Calculated properties

Al₂O₃ [#160], +2.4% uniaxial strain along [0001], other dimensions held; GLLB-SC; CBM effective mass 0.41 m_e
La5AlO9 [P3m1]; rSCAN; CBM effective mass 0.91 m_e